Ru/o-HfO2/Ru stack in short circuit ((111)-oriented Pca2_1 film, (0001)-oriented metal), 6 cation planes thick, hcp Ru strained to fit the film, abrupt single-domain model, polarization counted from cubic fluorite, with 1/2 N added for each outermost cation at its top interface
functional: r²SCAN+rVV10
remark: not checked against measurements
difference in average electron barrier height of the two interfaces (polarization up minus down): -0.06 eV
energy asymmetry between the polar states, E(Pup) − E(P_down): -0.43 J m-2
top-electrode voltage at which both polarization states are equally stable (to first order): 0.64 V